Calculated properties

formula  space group  system  measured  functional  result
In4Te3S  P63mc  gap: HSE06, wavelength: 2000, height: 310  -  MPB, on r2SCAN+rVV10 with the gap of HSE06  least pitch of two waveguides at 2000 nm 1542 nm
GeS2  Ibam  -  GeS2 (orthorhombic, Fdd2): density 2.94 g/cm³ (single crystal); GeS2 (phase not stated): cohesive energy 3.63 eV per atom (heats of formation)  r2SCAN+rVV10  density 2.94 g/cm³; energy above competing phases 39 meV/atom; cohesive energy 3.77 eV/atom
MgFeCr₄O₈  F-43m  -  -  r2SCAN+U  lowest optical vibration at Γ 154 cm⁻¹
Ba₄RhO₆(001)  I4/mmm  -  -  DFT-r2SCAN  surface energy 0.45 J/m2